## SrLaPd4In2 (P-6m2)
r²SCAN results
superconducting temperature at other mu star (0.10): 0.14 K
superconducting temperature at other mu star (0.16): 0.00 K

## K4SrU3O12 (Im-3m), holes
r2SCAN+SOC results
Seebeck coefficient at 600 K (doping 1e+18 per cm³): 691 μV/K
Seebeck coefficient at 600 K (doping 1e+19 per cm³): 493 μV/K
Seebeck coefficient at 600 K (doping 1e+20 per cm³): 297 μV/K
Seebeck coefficient at 600 K (doping 1e+21 per cm³): 118 μV/K

## Mg3ZnO4 (Pmmm), electrons
HSE06+SOC results
Seebeck coefficient at 600 K (doping 1e+18 per cm³): -442 μV/K
Seebeck coefficient at 600 K (doping 1e+19 per cm³): -248 μV/K
Seebeck coefficient at 600 K (doping 1e+20 per cm³): -90 μV/K

## BaLaAgTe3 (Cmcm), at 300 K
r2SCAN+rVV10 results
cubic forces at classical thermal displacements percent of harmonic: 23
four phonon percent of heat carrying phonons scattering: 13
tunnelling percent of conductivity: 10